{"formula": "Cr4AgZnTe5Se3", "sg": "Cm", "xc": "PET-OMat-S (machine-learned potential)", "bulk modulus [GPa]": 56}